DFT results

When cleavage through a sheet of Au on Ir sites in the (111) plane of Ir [Fm-3m] (3.91 Au per nm² or 1 per 4 primitive cells of the plane, neutral cell, cut between atomic planes 2.22 Å apart) is calculated with DFT-r2SCAN (remark: not checked against measurements), the ideal work of separation to form two relaxed surfaces is 4.13 J m⁻².